## CuAu-ordered InCuS<sub>2</sub> in P-4m2, No. 115, Bi substituting for S, 1 out of 16
r2SCAN meta-GGA results
computed energy gap between occupied and unoccupied states: 0.145 eV

## alpha-cristobalite SiO2 in P41212, Pd substituting for Si, 1 in 8
HISS results
computed energy gap between occupied and unoccupied states: 2.217 eV
M<sub>tot</sub> per cell: 2 μ_B
largest local spin magnetic moment μ<sub>spin</sub>: 0.749 μ_B